We ran TM on NbNi [P4/nmm] and found that its mean density of states in a window of roughly ±0.4 eV centred on E_F is 0.709 states/eV per atom.
We ran DFT-PBEsol on Co3ZnC [Pm-3m] and found that its unit cell dimension a is 3.684 angstrom.
When ordered Bi2Sn0.5Si0.5O5 [Cm] is calculated with AM05 (remark: doubtful: it includes the strain energy of another functional's geometry), the formation energy per atom is -1.47 eV per atom.
We ran optB88-vdW on a rhenium dopant on a bismuth site (ReBi) in Bi2GeTe4 [R-3m] (1 in every 8 substituted) (remark: doubtful: it includes the strain energy of another functional's geometry) and found that its substitution energy is 2.63 eV.